compound & space group & system & measured & method & remark & result \\
\hline
zinc-blende MgSe & F-43m & Bi substituting for Se, 1 in 27 & - & r²SCAN & - & lattice constant a 5.974 Å; mean distance from the doped site to its 4 nearest neighbours 2.806 Å; change in volume per atom 1.372 % \\
orthorhombic K$_{2}$P$_{3}$ & Fmmm, no. 69 & arsenic incorporated on the phosphorus sublattice (8-fold site), As doping level: 8.33% & - & HSE & - & lattice constant a 8.672 Å; lattice constant b 9.442 Å; lattice constant c 14.45 Å; mean distance from the doped site to its 2 nearest neighbours 2.277 Å; change in volume per atom 1.100 % \\
tetragonal Zn$_{5}$In$_{2}$S$_{8}$ & I$\bar{4}$m2, no. 119 & cadmium incorporated on the zinc sublattice (site 2 of 2), substituted fraction x = 1/10 & - & r²SCAN & - & lattice constant a 7.740 Å; lattice constant c 11.01 Å; mean distance from the doped site to its 4 nearest neighbours 2.517 Å; change in volume per atom 1.735 % \\
CsAgSnCl6 & P312 & - & - & HSE & - & lattice constant a 6.943 Å; lattice constant c 7.621 Å \\
VIn2AlO6 & R3 & Mn substituting for V, 1 in 4 & - & r²SCAN & - & lattice constant a 5.221 Å; lattice constant c 13.72 Å; mean distance from the doped site to its 6 nearest neighbours 2.122 Å; change in volume per atom 0.526 % \\
tetragonal In$_{4}$AlP$_{5}$ & I$\bar{4}$m2, no. 119 & - & - & HSE & - & lattice constant a 4.106 Å; lattice constant c 29.07 Å; density 4.343 g/cm³; mean distance to the nearest neighbour 2.502 Å; shortest distance between two atoms 2.409 Å \\
trigonal SrRuIrO$_{6}$ & P312, no. 149 & - & - & r²SCAN & doubtful & lattice constant a 5.259 Å; lattice constant c 5.211 Å \\
orthorhombic Sr$_{2}$MgAu$_{4}$Ge$_{3}$ & C222, no. 21 & - & - & r²SCAN & - & lattice constant a 6.304 Å; lattice constant b 6.311 Å; lattice constant c 10.93 Å \\
monoclinic Na$_{2}$ScSbSe$_{4}$ & P2/m, no. 10 & germanium incorporated on the antimony sublattice, substituted fraction x = 1/4 & - & r²SCAN & - & lattice constant a 6.990 Å; lattice constant b 3.985 Å; lattice constant c 7.275 Å; mean distance from the doped site to its 6 nearest neighbours 2.757 Å; change in volume per atom -1.640 % \\
monoclinic CuAlSeTe & Cc, no. 9 & sulfur incorporated on the tellurium sublattice, substituted fraction x = 1/10 & - & r²SCAN & - & lattice constant a 8.172 Å; lattice constant b 8.172 Å; lattice constant c 6.997 Å; mean distance from the doped site to its 4 nearest neighbours 2.322 Å; change in volume per atom -1.926 % \\
trigonal MgHg$_{2}$ZnS$_{4}$ & P3m1, no. 156 & - & - & r²SCAN & - & lattice constant a 4.041 Å; lattice constant c 13.30 Å \\
cubic Ni$_{2}$Si & Fm$\bar{3}$m, no. 225 & - & Ni2Si (orthorhombic, Pnma): density 7.4 g/cm³ (298 K) & r²SCAN & - & lattice constant a 5.264 Å; density 6.626 g/cm³; mean distance to the nearest neighbour 2.279 Å; shortest distance between two atoms 2.279 Å \\